Calculated properties

r2SCAN run on TiNb2NiCu6 (P4mm) finished: heat of formation = 0.01 eV/atom
AM05 run on monoclinic La4H11F (Cm) (remark: doubtful: it includes the strain energy of another functional's geometry) finished: heat of formation = -0.84 eV/atom
PBEsol run on tetragonal Hf3TaCu4 (P4/mmm) finished: heat of formation = -0.03 eV/atom
SCAN+rVV10 run on trigonal KCuMnCl6 (P312) (remark: doubtful: it includes the strain energy of another functional's geometry) finished: heat of formation = -1.31 eV/atom
PET-OMAD-S (machine-learned potential) run on monoclinic Al2Se3S2 (Cm) finished: heat of formation = -0.63 eV/atom
r2SCAN run on rhombohedral Pb4CdSe2Te3 (R3m) finished: heat of formation = -0.41 eV/atom
SevenNet-l3i5 (machine-learned potential) run on monoclinic Ag4AlGa3Te8 (C2) finished: heat of formation = -0.31 eV/atom
r2SCAN run on monoclinic Mn3AsCl2Br (Pm) (remark: doubtful: it includes the strain energy of another functional's geometry) finished: heat of formation = -0.92 eV/atom
vdW-DF-cx run on La2Pd3CuIn4 (P-4m2) (remark: doubtful: it includes the strain energy of another functional's geometry) finished: heat of formation = -0.51 eV/atom
BEEF-vdW run on trigonal Co3Ni5Si4 (P3m1) (remark: doubtful: it includes the strain energy of another functional's geometry) finished: heat of formation = -0.43 eV/atom
MACE-MPA-0+D3(BJ) (machine-learned potential) run on monoclinic Ba2LaTaO6 (C2/m) finished: heat of formation = -3.33 eV/atom
r2SCAN run on rhombohedral Ag6Co (R-3) finished: heat of formation = 0.15 eV/atom
r2SCAN run on triclinic IF3 (P-1) (remark: doubtful: it includes the strain energy of another functional's geometry) finished: heat of formation = -1.49 eV/atom
r2SCAN run on Ga6InN2As5 (Cm) finished: heat of formation = -0.27 eV/atom
PET-OMat-S (machine-learned potential) run on In6GaAs6Sb (R3m) finished: heat of formation = -0.20 eV/atom
HSE06+D3(BJ) run on trigonal Hf3S3Se2Te (P3m1) (remark: doubtful: it includes the strain energy of another functional's geometry) finished: heat of formation = -1.59 eV/atom
r2SCAN run on trigonal VMo2O8 (P-3m1) (remark: doubtful: it includes the strain energy of another functional's geometry) finished: heat of formation = -2.22 eV/atom
LDA run on K2CdTiO4 (I-4) finished: heat of formation = -2.33 eV/atom
PET-OMAD-S (machine-learned potential) run on monoclinic PbCd2SeTe2 (Cm) finished: heat of formation = -0.33 eV/atom
r2SCAN run on Pb4SnSe3Te2 (R-3m) finished: heat of formation = -0.55 eV/atom
PBEsol+D3 run on orthorhombic K2PbAs2 (Ibam) (remark: doubtful: it includes the strain energy of another functional's geometry) finished: heat of formation = -0.23 eV/atom
rVV10 run on orthorhombic AgNCO (Cmcm) finished: heat of formation = 0.30 eV/atom
PBEsol run on trigonal PdNi6Ag2In3 (P3m1) finished: heat of formation = 0.03 eV/atom
r2SCAN run on cubic TaAl3 (Fm-3m) finished: heat of formation = 0.23 eV/atom; vs lab value: TaAl3 (I4/mmm): formation enthalpy = -26.1 kcal/mol, or -0.283 eV/atom (298 K)
MS1 run on hexagonal Mo3Co2Cu3 (P-62m) (remark: doubtful: it includes the strain energy of another functional's geometry) finished: heat of formation = 0.26 eV/atom
vdW-DF-cx run on Co3Ni2Cu (C2/m) (remark: doubtful: it includes the strain energy of another functional's geometry) finished: heat of formation = 0.04 eV/atom
PBEsol run on triclinic W2Mo4AlGa (P-1), chemically ordered, P-1 finished: heat of formation = -0.16 eV/atom
PBEsol run on cubic Ca2NdRuO6 (Fm-3m) (remark: doubtful) finished: heat of formation = -2.34 eV/atom
PBEsol run on orthorhombic In2B2N3As (Imm2) finished: heat of formation = 0.10 eV/atom
PBEsol run on Li8AgAuBr6 (Immm) finished: heat of formation = -1.21 eV/atom
r2SCAN run on monoclinic SrW2S6 (C2/m) finished: heat of formation = -0.96 eV/atom
HSE06 run on hexagonal CaAgBi (P-6m2) (remark: doubtful: it includes the strain energy of another functional's geometry) finished: heat of formation = -0.59 eV/atom